Simulation summary

formula, space group, case, method, E_vac − EF [eV]
Zr5RhZn4(110) surface, P4/mmm, 4.7 Å film, DFT (r2SCAN), 3.88